First-principles data

Calculations on Fe3Pt2Ni in C2/m (at 3 GPa) with PBEsol+DMFT yield a maximum long-time d-shell magnetic moment in the paramagnetic phase of 2.407 Bohr magnetons and a largest instantaneous d-shell magnetic moment of 2.697 Bohr magnetons.
Calculations on inverse perovskite InTi₃N ((001) biaxial strain, ε = +2%) with PBEsol+DMFT yield a maximum long-time d-shell magnetic moment in the paramagnetic phase of 0.292 Bohr magnetons, a largest instantaneous d-shell magnetic moment of 1.635 Bohr magnetons and a QP mass enhancement of 1.366.
Calculations on FeLaSi in No. 129 with PBEsol+DMFT yield a maximum long-time d-shell magnetic moment in the paramagnetic phase of 0.280 Bohr magnetons, a largest instantaneous d-shell magnetic moment of 1.724 Bohr magnetons and a QP mass enhancement of 1.234.
Calculations on PdSrO₃ in No. 194 with PBEsol+DMFT yield a maximum long-time d-shell magnetic moment in the paramagnetic phase of 0.023 Bohr magnetons and a largest instantaneous d-shell magnetic moment of 1.104 Bohr magnetons.
With PBEsol+DMFT, we obtain for Ti6Pb2O in P-3m1 a maximum long-time d-shell magnetic moment in the paramagnetic phase of 0.302 Bohr magnetons, a largest instantaneous d-shell magnetic moment of 1.674 Bohr magnetons and a QP mass enhancement of 1.374.
Calculations on PdAuSn in F-43m with PBEsol+DMFT yield a maximum long-time d-shell magnetic moment in the paramagnetic phase of 0.022 Bohr magnetons, a largest instantaneous d-shell magnetic moment of 0.668 Bohr magnetons and a QP mass enhancement of 1.017.
Calculations on VMnSrBaO₆ in No. 216 with PBEsol+DMFT yield a maximum long-time d-shell magnetic moment in the paramagnetic phase of 2.880 Bohr magnetons and a largest instantaneous d-shell magnetic moment of 3.079 Bohr magnetons.
With PBEsol+DMFT, we obtain for Sn₆Ru₅Co in No. 12 ((001) biaxial strain, ε = +1.2%) a maximum long-time d-shell magnetic moment in the paramagnetic phase of 0.980 Bohr magnetons, a largest instantaneous d-shell magnetic moment of 1.572 Bohr magnetons and a QP mass enhancement of 1.853.
With PBEsol+DMFT, we obtain for FeOCl in No. 13 a maximum long-time d-shell magnetic moment in the paramagnetic phase of 4.722 Bohr magnetons and a largest instantaneous d-shell magnetic moment of 4.747 Bohr magnetons.
Calculations on PtCo₈Nb₃ in No. 156 with PBEsol+DMFT yield a maximum long-time d-shell magnetic moment in the paramagnetic phase of 0.491 Bohr magnetons, a largest instantaneous d-shell magnetic moment of 1.759 Bohr magnetons and a QP mass enhancement of 1.617.
With PBEsol+DMFT, we obtain for CoMoWTi in No. 44 (+0.5% [010] uniaxial strain) a maximum long-time d-shell magnetic moment in the paramagnetic phase of 0.488 Bohr magnetons, a largest instantaneous d-shell magnetic moment of 1.729 Bohr magnetons and a QP mass enhancement of 1.435.
Calculations on Ga₄Ni₄Ru₃FeMn₄ in No. 215 (-0.75% [111] uniaxial strain) with PBEsol+DMFT yield a maximum long-time d-shell magnetic moment in the paramagnetic phase of 3.349 Bohr magnetons and a largest instantaneous d-shell magnetic moment of 3.554 Bohr magnetons.
With PBEsol+DMFT, we obtain for CoNi4 in I4/m a maximum long-time d-shell magnetic moment in the paramagnetic phase of 1.264 Bohr magnetons, a largest instantaneous d-shell magnetic moment of 1.744 Bohr magnetons and a QP mass enhancement of 2.593.
Calculations on Fe6TlSn in P4/mmm (on the lattice of Fe6AlSn) with PBEsol+DMFT yield a maximum long-time d-shell magnetic moment in the paramagnetic phase of 2.388 Bohr magnetons and a largest instantaneous d-shell magnetic moment of 2.637 Bohr magnetons.
Calculations on Sn₂VS₄Se₂ in No. 12 with PBEsol+DMFT yield a maximum long-time d-shell magnetic moment in the paramagnetic phase of 1.182 Bohr magnetons, a largest instantaneous d-shell magnetic moment of 2.004 Bohr magnetons and a QP mass enhancement of 1.961.
With PBEsol+DMFT, we obtain for Co₅Rh in No. 189 a maximum long-time d-shell magnetic moment in the paramagnetic phase of 0.796 Bohr magnetons, a largest instantaneous d-shell magnetic moment of 1.648 Bohr magnetons and a QP mass enhancement of 2.107.
With PBEsol+DMFT, we obtain for Co₂RhInC in No. 123 (lattice parameters set to MgRhCo₂C values) a maximum long-time d-shell magnetic moment in the paramagnetic phase of 0.269 Bohr magnetons, a largest instantaneous d-shell magnetic moment of 1.442 Bohr magnetons and a QP mass enhancement of 1.605.
With PBEsol+DMFT, we obtain for ZrV3S5Te3 in P3m1 a maximum long-time d-shell magnetic moment in the paramagnetic phase of 0.672 Bohr magnetons, a largest instantaneous d-shell magnetic moment of 1.943 Bohr magnetons and a QP mass enhancement of 1.552.
Calculations on Ru₂BaGe₂ in No. 70 ((010) biaxial strain, ε = +1.5%) with PBEsol+DMFT yield a maximum long-time d-shell magnetic moment in the paramagnetic phase of 0.067 Bohr magnetons, a largest instantaneous d-shell magnetic moment of 1.432 Bohr magnetons and a QP mass enhancement of 1.132.
With PBEsol+DMFT, we obtain for Fe₂CuAuO₄ in No. 187 ((0001) biaxial strain, ε = -1.2%) a maximum long-time d-shell magnetic moment in the paramagnetic phase of 4.733 Bohr magnetons and a largest instantaneous d-shell magnetic moment of 4.758 Bohr magnetons.
Calculations on CuNiLa₂Si₄ in No. 38 ((001) biaxial strain, ε = -1.2%) with PBEsol+DMFT yield a maximum long-time d-shell magnetic moment in the paramagnetic phase of 0.034 Bohr magnetons, a largest instantaneous d-shell magnetic moment of 0.981 Bohr magnetons and a QP mass enhancement of 1.044.
Calculations on Ir₄MnSc in No. 216 (lattice parameters set to ScMnNi₄ values) with PBEsol+DMFT yield a maximum long-time d-shell magnetic moment in the paramagnetic phase of 3.657 Bohr magnetons and a largest instantaneous d-shell magnetic moment of 3.791 Bohr magnetons.
With PBEsol+DMFT, we obtain for Ag₃Ni₅ in No. 25 a maximum long-time d-shell magnetic moment in the paramagnetic phase of 0.473 Bohr magnetons, a largest instantaneous d-shell magnetic moment of 1.030 Bohr magnetons and a QP mass enhancement of 2.942.
With PBEsol+DMFT, we obtain for MoTiP₂ in No. 194 a maximum long-time d-shell magnetic moment in the paramagnetic phase of 0.160 Bohr magnetons, a largest instantaneous d-shell magnetic moment of 1.732 Bohr magnetons and a QP mass enhancement of 1.153.